Al2Tl2Li4SeS7 [P1] | GGA-PBEsol | E_f -0.95 eV per atom
Cu2RbFrTe2 [Cm] | HSE06 hybrid DFT | E_f -0.73 eV per atom
GaAl2Zn3Ir6 [Cmmm] | optB88-vdW (remark: doubtful: it includes the strain energy of another functional's geometry) | E_f -0.44 eV per atom
Sn2Rh2Sr [I4/mmm] | OFR2 (remark: doubtful: it includes the strain energy of another functional's geometry) | E_f -0.62 eV per atom
ZrSnO4 [C2/c] | r2SCAN meta-GGA | E_f -2.74 eV per atom
Sc4Y2P2As3Sb [Cm] | r2SCAN-L (remark: doubtful: it includes the strain energy of another functional's geometry) | E_f -1.49 eV per atom
Ga2WTi2 [P4/mbm] | r2SCAN meta-GGA | E_f -0.36 eV per atom
In3Ir5 [Cmmm] | PET-OMAD-S (machine-learned potential) | E_f 0.08 eV per atom
Zr3HfSi8 [Cm] | GGA-PBEsol | E_f -0.74 eV per atom
Mg2CdHg2Te5 [C222] | GGA-PBEsol | E_f -0.46 eV per atom
CoTeI [C2/m] | TM (remark: doubtful: it includes the strain energy of another functional's geometry) | E_f -0.29 eV per atom
Cd2Hg2ZnS5 [Cm] | SOGGA (remark: doubtful: it includes the strain energy of another functional's geometry) | E_f -0.44 eV per atom
Cr2NbSe6 [C2/m] | r2SCAN-L (remark: doubtful: it includes the strain energy of another functional's geometry) | E_f -0.72 eV per atom
Mg3N2 [Ia-3] | vdW-DF3-opt1 (remark: doubtful: it includes the strain energy of another functional's geometry) | E_f -0.97 eV per atom [experimental value: formation enthalpy -460 kJ/mol (298 K)]
Al4OsFe [Pmc21] | r2SCAN+rVV10 (remark: doubtful: it includes the strain energy of another functional's geometry) | E_f -0.34 eV per atom
Ga7AlCa2 [C222] | HSE06 hybrid DFT (remark: doubtful: it includes the strain energy of another functional's geometry) | E_f -0.37 eV per atom